Computed values

At the r2SCAN level, W$_3$VCN in #44 (ε$_{biax}$ = +3% in the (010) plane) shows a density of states within about 0.2 eV of the Fermi energy of 0.402 states/eV per atom, a strain energy of 45.44 meV per atom and a direction-averaged in-plane stress σ$_{ip}$ (positive for tension) of 19.29 GPa.

At the r2SCAN level, CsRbHOCl in P1 shows an electron effective mass of 0.43 m_0.

According to optB88-vdW, InSbSeTe2 in C2/m (remark: doubtful: it includes the strain energy of another functional's geometry) has a heat of formation of -0.26 eV per atom.

At the PBEsol+D3(BJ)-ATM level, Al$_2$Se$_5$ in #87 (ε$_{biax}$ = +0.5% in the (001) plane) shows a frequency of the lowest Γ-point optical mode (negative values denote imaginary frequencies) of 100.0 1/cm, an average high-frequency dielectric constant of 11.10, a static refractive index n(0) averaged over directions of 3.332 and an optical birefringence (extraordinary minus ordinary) of -0.882.

According to PBEsol, Lu$_2$BiSbO$_6$ in #146 (remark: doubtful) has an ε$_s$ of 15.9.

According to PET-OMAD-S (machine-learned potential), TiAu$_2$In in #225 has a frequency of the lowest Γ-point optical mode (negative values denote imaginary frequencies) of 82.64 1/cm.

According to r2SCAN, AgPt2Zn in I-4m2 (on the lattice of RhPt2Zn) has a ρλ figure of merit for basal-plane transport of 12.55 10⁻¹⁶ Ω m² and a bulk resistivity × MFP, c direction of 8.163 10⁻¹⁶ Ω m².

At the HSE06 level, Ag2SnH6 in P-3m1 (remark: doubtful: it relaxed to a cell whose proportions differ from the given one's by over 8%) shows a heat of formation of 0.45 eV per atom.

According to PBEsol, La$_2$RuRhGe$_2$ in #115 (remark: without LO-TO splitting) has a top zone-centre optical mode of 242 1/cm.

At the r2SCAN level, AgCu$_2$I$_4$ in #111 (ε$_{biax}$ = -2.4% in the (001) plane) shows a cell volume per atom of 32.1 Å3/atom.

According to PET-OMat-S+D3(BJ) (machine-learned potential), Ga$_4$Te$_3$Se in #156 (at 1.5 GPa) has a frequency of the lowest Γ-point optical mode (negative values denote imaginary frequencies) of 24.45 1/cm.

According to HSE06, KNaSn$_2$Cl$_6$ in #146 has a theoretical energy gap of 4.13 eV.

At the WC level, CdSiPSb in #24 shows an electron effective mass of 0.07 m_0.

At the MACE-MPA-0 (machine-learned potential) level, YSc2In2N5 in Cm shows a bulk modulus B of 165 GPa.

According to PBEsol, Sc2TiGa in P4/mmm (on the lattice of Sc2HfGa) has a ρλ figure of merit for basal-plane transport of 10.46 10⁻¹⁶ Ω m² and a bulk resistivity × MFP, c direction of 20.75 10⁻¹⁶ Ω m².

According to SCAN, Cu$_2$SnSiO$_6$ in #25 (+0.75% shear deformation between [100] and [010]) (remark: not the ground state) has a magnetic moment of 0.20 μ_B/atom.

According to rVV10, ZrPtS$_2$Te$_2$ in #156 has a heat of formation of -0.96 eV per atom.

At the MACE-MPA-0 (machine-learned potential) level, BeHg2MgTe4 in I-4 shows a G$_{Hill}$ of 15.97 GPa, a Hill-averaged Young's modulus of 42.16 GPa, a C$_{11}$ of 51.51 GPa, a C$_{12}$ of 31.22 GPa, a C$_{13}$ of 33.09 GPa and a C$_{33}$ of 52.75 GPa.

According to HSE06, TiPtSi in #216 (remark: doubtful: it includes the strain energy of another functional's geometry) has a heat of formation of -1.12 eV per atom.

At the r2SCAN level, CsSrScI$_6$ in #149 shows a ρ$_{calc}$ of 3.596 g/cm³, an average nearest-neighbor distance ⟨d$_{NN}$⟩ of 3.059 Å, a unit-cell parameter a of 8.047 Å, a c-axis length of 8.455 Å and a ⟨d$_{NN}$⟩ (Sc site, 6-fold coordination) of 2.912 Å.

At the rVV10 level, CuAu-ordered CuAlSe$_2$ shows a frequency of the lowest Γ-point optical mode (negative values denote imaginary frequencies) of 11.87 1/cm.

At the PBEsol level, Cu2ZnSiS4 in Pmn21 (+1.5% uniaxial strain along [001]) shows an ε$_s$ of 9.7.

At the optPBE-vdW level, In$_3$Se$_2$SF$_3$ in #155 shows a theoretical E$_g$^dir of 1.096 eV.

According to PBEsol, Ti$_2$Pb in #63 has a density of states within about 0.4 eV of the Fermi energy of 1.034 states/eV per atom.